crystal & system & theory & remark & X-ray absorption cross-section σ at O K-edge peak 1 of 3 [Mb] & cross section at the 2nd of 3 maxima in the O K-edge NEXAFS [Mb] & maximum cross-section of the 3rd of 3 peaks in the O K-edge absorption spectrum [Mb] \\
\hline
reduced-density amorphous InGaZnO4 (ρ = 5.24 g cm⁻³) & O atom (of a hydroxyl; neighbours Ga at 2.09 Å (which has 5 O), Ga at 2.10 Å (5 O), Zn at 2.15 Å (4 O); H at 0.968 Å; 0.97 Å from the defect) at interstitial H (charge +1; as a hydroxyl; nearest metals Ga at 2.4 Å, Ga at 2.5 Å, Ga at 2.5 Å, Ga at 2.6 Å and Zn at 2.8 Å), broadening of 1 eV, energy axis shifted so the ZnO peak matches experiment & r2SCAN with a full core hole & not checked against measurements; a learned potential made the glass & 1.62 & 0.70 & 0.76 \\